Computed values

With r2SCAN-D4//PBE0-D3(BJ), we obtain for the gas-phase reaction AlH2(NiPr2) → AlH3 + iPrN=CMe2 (remark: not checked against measurements; the saddle lies below the separated products) an activation enthalpy at 298 K (one step) of 105.5 kJ/mol.
With HSE06 + Boltzmann transport with a constant mean free path, we obtain for rhombohedral Ca3Pd2 in R-3, rhombohedral (r2SCAN lattice parameters and atomic positions) (remark: the same calculation in r2SCAN missed its lab check; a component's sign depends on the scattering that is assumed) an ordinary weak-field Hall coefficient at 295 K (negative if electron-like) (field along a) of -0.727 ×10⁻¹⁰ m³/C, an ordinary weak-field Hall coefficient at 295 K (negative if electron-like) (field along c) of -6.92 ×10⁻¹⁰ m³/C and an ordinary weak-field Hall coefficient at 295 K (negative if electron-like) (averaged over directions) of -2.79 ×10⁻¹⁰ m³/C.
Calculations on the gas-phase reaction ZnEtCl → ZnEt + Cl with a collision-limit estimate on ωB97M-V//PBE0-D3(BJ) (remark: not checked against measurements) yield a log10 of an upper bound on the high-pressure rate constant in s⁻¹ (200 °C) of -33.2, a log10 of an upper bound on the high-pressure rate constant in s⁻¹ (300 °C) of -24.4 and a log10 of an upper bound on the high-pressure rate constant in s⁻¹ (400 °C) of -18.3.
Calculations on AlH(CH3) adsorbed on Al/Ni-terminated NiAl(110) precovered with 8.5 CO per nm² (0.94 nm² cell) with r2SCAN+rVV10//rev-vdW-DF2 (remark: the same calculation in rev-vdW-DF2 missed its lab check on clean surfaces; the layer rearranges into a higher form than its reference, and a lower one may exist; it binds differently on the clean surface) yield a change in adsorption energy from the clean surface (positive if weaker) of 0.89 eV.